Compound & Case & Method & Remark & Result \\
\hline
BP:C (F-43m, [C] = 2.7×10²¹ cm⁻³, 6.25% of the P sublattice) & periodic charge-neutral doping, pristine r2SCAN lattice constants & DFT (r2SCAN) & not checked against measurements & mean linear strain ε$_{lin}$ if the fixed-cell constraint were released -0.996 %; ratio of linear lattice strain to dopant concentration, ε/N -3.72 Å³; calculated ΔE$_{g}$ from dopant-induced strain only -0.041 eV \\
monoclinic HfO$_{2}$ & F$_\text{O}$-Nb$_\text{Hf}$ pair, charge 0, spin 1, on the O site with 3 Hf at a mean 2.08 Å, about C1 symmetry, nucleus: O with 3 Hf at 2.13 to 2.21 Å and 1 Nb at 2.20 Å, 2.2 Å from the atom with the most spin & DD-PBE0 on HSE06 geometries & - & isotropic ¹⁷O hyperfine constant A$_{iso}$ 1.21 MHz; anisotropic ¹⁷O hyperfine coupling constant b (A∥ = a + 2b) -1.82 MHz; ¹⁷O quadrupolar coupling constant C$_{Q}$ -0.76 MHz; atomic spin population (Voronoi partitioning) 0.066 electrons \\
bixbyite In$_{2}$O$_{3}$ & Te$_\text{O}$ defect, most stable configuration of each charge state & DD-r2SCAN & not checked against measurements & lowest eigenvalue of the elastic dipole tensor in charge state +2, with the Fermi level at the VBM (positive for lattice expansion) 20.5 eV; middle of the three eigenvalues of the elastic dipole P, charge state q = +2, Fermi level pinned at the VBM, P > 0 for expansion 25.3 eV; maximum eigenvalue of the elastic dipole tensor P$_{ij}$ for q = +2 and E$_{F}$ = E$_{VBM}$ (positive = expansive) 33.9 eV \\
single Fe adatom on the diamond(111)–H surface at full termination, one H per top C site & - & HSE06+D3(BJ)//r2SCAN+rVV10 & the same calculation in r2SCAN+rVV10 missed its lab check on metal adatoms & E$_{ads}$ (vs. isolated atom, negative = bound) -0.193 eV \\